Simulation summary

Task: estimate the DFT (r2SCAN) result for a pair made of a germanium dopant on a silicon site and an oxygen-site vacancy in α-quartz SiO$_{2}$ (defect charge of +2) (remark: such values missed their lab check; an unsure alignment).
Answer: O 1s XPS binding energy shift from the pristine host (initial-state approximation, one atom 5.1 Å away from the defect center) 1.80 eV, initial-state Si 2p BE shift vs. pristine bulk (one atom at 5.2 Å from the defect center, lower-valued of 2 distinct environments there) 1.59 eV and Si 2p BE(defective) − BE(pristine), initial state only, 2-atom mean for the higher-valued of 2 kinds of site at 5.2 Å from the defect centre 2.16 eV